Simulation summary

With ωB97M-V/SMD//B3LYP-D4, we obtain for the aqueous cleavage of the Si-O bond of SiH3-OH by acid hydrolysis with H3O⁺ (3 further explicit waters, etchant at 1 mol/L, associative path) (remark: this method missed its lab check; probably too high, as the hydronium must stay beside the bond) an electronic energy of the pre-reaction complex with respect to the separated reactants of -24.4 kJ/mol, a ΔE_elec of TS1 (Si–O formation, H transfer) vs. separated reactants of 2.4 kJ/mol, an electronic energy change on forming the intermediate adduct from the isolated reactants of -11.6 kJ/mol, an E_elec(TS2, Si–O breaking and H transfer) − E_elec(separated reactants) of -2.2 kJ/mol and an electronic energy of the product complex relative to the isolated reactants of -24.8 kJ/mol.
With ωB97M-V/SMD//B3LYP-D4, we obtain for the silicon nitride wet-etch step in which two HF molecules cleave the Si-N bond of the model cluster Si(NHSiH3)F2-NHSiH3 in water (3 further explicit waters, etchant at 1 mol/L, its parts already together, associative path) (remark: this method missed its lab check) an electronic energy of the pre-reaction complex with respect to the separated reactants of -24.1 kJ/mol, a ΔE_elec of TS1 (Si–F formation, H transfer) vs. separated reactants of -15.9 kJ/mol, an electronic energy of the first intermediate (adduct) relative to the separated reactants of -55.2 kJ/mol, an electronic energy of TS2 (H transfer) relative to the separated reactants of -48.9 kJ/mol, a ΔE_elec of INT2 (adduct) vs. separated reactants of -78.4 kJ/mol and an E_elec(TS3, H transfer) − ΣE_elec(isolated reactants) of -55.2 kJ/mol.
Calculations on hydrolytic Hf–N bond scission by H2O in aqueous solution (oxidised hafnium nitride surface modelled as a Hf(OH)3-NH2 cluster) (3 further explicit waters, in pure water, hydrolysis) with ωB97M-V/SMD//B3LYP-D4 (remark: this method missed its lab check; includes the metal's uptake of water; the metal may hold too few waters) yield an electronic energy of the pre-reaction complex with respect to the separated reactants of -178.4 kJ/mol, a transition-state electronic energy for Hf–N bond cleavage relative to separated reactants of -137.9 kJ/mol and an electronic energy of the product complex relative to the isolated reactants of -170.6 kJ/mol.
With ωB97M-V/SMD//B3LYP-D4, we obtain for the aqueous cleavage of the In-N bond of In(OH)F(H2O)-NHIn(OH)2(H2O) (a cluster model of InN) by OH⁻ (3 further explicit waters, etchant at 1 mol/L, hydrolysis) (remark: this method missed its lab check; includes the metal's uptake of water; the metal may hold too few waters; forms with a further bridge, which can be much lower, were left out) an electronic energy of the pre-reaction complex with respect to the separated reactants of -151.0 kJ/mol and an electronic energy of the product complex relative to the isolated reactants of -150.3 kJ/mol.
Calculations on the aqueous cleavage of the Ti-N bond of Ti(OOH)(OH)2-NHTi(OH)3 (a cluster model of titanium nitride in peroxide) by HCl (3 further explicit waters, etchant at 1 mol/L, its parts already together, a path on which the metal first binds the new group) with ωB97M-V/SMD//B3LYP-D4 (remark: this method missed its lab check; includes the metal's uptake of water; the metal may hold too few waters; forms with a further bridge, which can be much lower, were left out) yield an electronic energy of the pre-reaction complex with respect to the separated reactants of -134.4 kJ/mol, a relative electronic energy of TS1 (Ti–Cl bond forming, separated reactants = 0) of -106.5 kJ/mol, an electronic energy of the intermediate (bond intact, new non-water ligand on the metal) relative to separated reactants of -119.7 kJ/mol and an electronic energy of the product complex relative to the isolated reactants of -190.0 kJ/mol.
With ωB97M-V/SMD//B3LYP-D4, we obtain for the aqueous-phase peracetic acid oxidation of the Ge-Si bond in a Ge(SiH3)(OH)F-SiH3 cluster representing SiGe (3 further explicit waters, etchant at 1 mol/L, multistep oxidation) (remark: this method missed its lab check) an electronic energy of the pre-reaction complex with respect to the separated reactants of -42.4 kJ/mol, a relative electronic energy of TS1 (Si–O formation and 3 H transfers, separated reactants taken as zero) of 14.2 kJ/mol, an electronic energy of the intact-bond intermediate relative to the reactant asymptote of -8.9 kJ/mol, an electronic energy of the second transition state relative to the separated reactants (Ge-O forms, Ge-Si breaks, O-O breaks and 2 H transfers) of 7.2 kJ/mol and an electronic energy of the product complex relative to the isolated reactants of -513.6 kJ/mol.
With ωB97M-V/SMD//B3LYP-D4, we obtain for Si–Si scission by NH2O⁻(aq) at Si(OH)-Si in a Si(111) cluster model (corner site, H-terminated Si10 cage) (3 further explicit waters, etchant at 1 mol/L, associative path) (remark: this method missed its lab check) an electronic energy of the pre-reaction complex with respect to the separated reactants of -86.4 kJ/mol, a ΔE_elec of TS1 (Si–O formation, H transfer) vs. separated reactants of -37.0 kJ/mol, an electronic energy of the first intermediate (adduct) relative to the separated reactants of -81.5 kJ/mol, an electronic energy ΔE of intermediate 2 (after bond scission, with a new group bound to the centre) referenced to the free reactants of -73.6 kJ/mol, an E_elec(TS3, H transfer) − ΣE_elec(isolated reactants) of -38.4 kJ/mol and an electronic energy of the product complex relative to the isolated reactants of -141.0 kJ/mol.
With ωB97M-V/SMD//B3LYP-D4, we obtain for Si–N bond cleavage in Si(NHSiH3)2(NH2)-NH2 (a silicon nitride cluster model) by OH⁻ with N(CH3)4⁺ in aqueous solution (3 further explicit waters, etchant at 1 mol/L, its parts already together, associative path) (remark: this method missed its lab check) an electronic energy of the pre-reaction complex with respect to the separated reactants of -43.8 kJ/mol, a relative electronic energy of TS1 (Si–O bond forming, separated reactants = 0) of -19.0 kJ/mol, an electronic energy of the first intermediate (adduct) relative to the separated reactants of -54.0 kJ/mol, an electronic energy of TS2 (H transfer) relative to the separated reactants of -42.1 kJ/mol, a ΔE_elec of INT2 (adduct) vs. separated reactants of -75.0 kJ/mol and an electronic energy of the third transition state (Si–N bond breaking) with respect to the separated reactants of -61.6 kJ/mol.